Simulation summary

- Gd2GeO4(CO3) [P-1]: r²SCAN average Bader charge of Gd 2.26 e, average Bader charge of Ge 2.44 e, average Bader charge of C 2.38 e, average Bader charge of O -1.33 e
- beta-triniobium octachloride [R-3m]: r²SCAN+rVV10 effective hole mass parallel to the ab plane 3.5 mₑ, hole effective mass along [001] 5.3 mₑ